Computed values

When scandium(III) iodide [R-3] is calculated with r2SCAN, the r2SCAN gap without SOC is 2.33 eV.